Calculated properties

NiAs on AlGaAs2(110) by r2SCAN => interface energy per unit area 1.02 J/m2
hexagonal CaIn₂P₂(0001) on top of cubic Si(111), lattice match 3 by r2SCAN+rVV10 with HSE06 band edges => VBM of CaIn₂P₂ relative to Si 0.584 eV, CBM of CaIn₂P₂ relative to Si 0.610 eV
orthorhombic PtGe₂(110)/rhombohedral B₆P(101̄1) by r2SCAN+rVV10 => minimum atom–atom distance between film and substrate 1.97 Å, interface dipole barrier -1.29 eV
NbS₂ contact to 1L BiOBr by r2SCAN+rVV10 with HSE06 band edges (remark: this method failed a lab check: a barrier's change between two contacts, against spectra) => n-type SBH 1.34 eV, p-type SBH 1.77 eV
cubic NaBr(100)/tetragonal ZnGa₂Te₄(100) by r2SCAN+rVV10 => W_sep 0.154 J/m2, minimum atom–atom distance between film and substrate 3.45 Å, interface dipole barrier -0.00231 eV
cubic TiN(100)/trigonal CaCd₂Sb₂(101̄1) by r2SCAN+rVV10 => minimum atom–atom distance between film and substrate 2.54 Å, interface dipole barrier -0.588 eV
α-W(110)/cubic TmAu(110) by r2SCAN+rVV10 => W_sep 3.48 J/m2, minimum atom–atom distance between film and substrate 2.86 Å, contact potential difference Φ(W) − Φ(TmAu) 1.57 eV
Sc₃Ti₂Ta₂AlB₈C₂ (space group P6̄m2) by r2SCAN+rVV10 => V/N 10.7 Å^3/atom